DFT results

crystal, symmetry, case, method, work function [eV]
Pd2Al2Si, P-3m1, (01-12) slab, r²SCAN, 4.84